Simulation summary

At the ωB97M(2)//PBE0-D3(BJ) level, the gas-phase reaction Cr(Me-amd)3 → Cr(Me-amd)2 + Me-amd (Me-amd: N,N'-dimethylacetamidinato) (remark: not checked against measurements) shows a bond dissociation energy at 298 K (as an enthalpy) of 292.8 kJ mol⁻¹.
At the r²SCAN+SOC level, V₂B₃ in Cmcm, No. 63 (remark: not checked against measurements) shows a ballistic conductance per unit area across the (001) plane of 0.858 ×10¹⁵ S/m², a ballistic conductance per unit area across the (100) plane of 0.750 ×10¹⁵ S/m², a ballistic conductance per unit area across the (010) plane of 0.613 ×10¹⁵ S/m², a ballistic conductance per unit area across the (110) plane of 0.747 ×10¹⁵ S/m², a ballistic conductance per unit area across the (101) plane of 0.768 ×10¹⁵ S/m² and a ballistic conductance per unit area across the (011) plane of 0.854 ×10¹⁵ S/m².